Computed values

## second transition state in the aqueous cleavage of the Si-N bond of Si(NH2)2F-NHSiH3 (a cluster model of silicon nitride) by water, 6 further explicit waters, in pure water, associative path; at this point: H transfer
ωB97M-V/SMD//B3LYP-D4 results
Si–N(leaving group) Wiberg bond index: 0.78
intrinsic atomic orbital (IAO) charge on the Si center: 1.81 e
IAO-derived partial atomic charge on the N being displaced: -1.18 e

## the third intermediate in the aqueous cleavage of the Si-N bond of Si(CH3)(NH2)2-NHSiH3 (a cluster model of SiCN) by water (helped by H3PO4), 3 further explicit waters, etchant at 1 mol/L, associative path; at this point: adduct
ωB97M-V/SMD//B3LYP-D4 results
Si–N(leaving group) Wiberg bond index: 0.42
intrinsic atomic orbital (IAO) charge on the Si center: 1.69 e
IAO-derived partial atomic charge on the N being displaced: -0.94 e
Si-O WBO (newly formed bond): 0.81